First-principles data

| crystal | symmetry | system | method | remark | valence band maximum below the vacuum level [eV] |
|---|---|---|---|---|---|
| CaCu2GeSe4 (100) surface | I-42m, #121 | film 9.1 angstroms in thickness | r²SCAN | - | 4.9 |
| ordered Ga0.25Al0.75P0.5Sb0.5 (010) surface | Cm, #8 | film 4.1 angstroms in thickness | r²SCAN | - | 5.7 |
| KRhSe2 | R3m | (11-20) surface, 9.6 Å film | mBEEF | - | 3.8 |
| barite-type TlO4Cl (010) surface | - | film 8.6 angstroms in thickness | PBEsol | - | 7.3 |
| GeAs2 | - | neutral As vacancy (site 4 of 4) in a sheet, 48-atom cell | LDA | - | 5.1 |
| Sr2BeP2 (100) surface | Cmc21, #36 | film 3.9 angstroms in thickness | HSEsol+SOC | - | 4.6 |
| ordered NiSe1.5S0.5 | C2/m, #12 | 2D sheet, number of layers: 1 | r2SCAN+rVV10 | - | 5.3 |
| Hf2Sn2PtSe10 | - | 2D sheet | r²SCAN | - | 6.0 |
| rubidium aluminate (RbAlO2) | I-42d, #122 | (110) slab, film 15.8 angstroms in thickness | rMS-RPBEl | - | 4.4 |
| In3Ga3SeTe5 | Cm, #8 | 2D sheet, 2-layer-thick film | r2SCAN+D4 | doubtful | 5.2 |
| HfSeH2 | R-3m, #166 | 2D sheet, 2-layer-thick film | PBEsol | - | 5.4 |
| ordered Hf0.4Zr0.6S1.4Se0.6 | - | tin incorporated on the hafnium sublattice (next to 2 S and 4 Se) in a sheet, 1 out of 4 | TASK | - | 6.5 |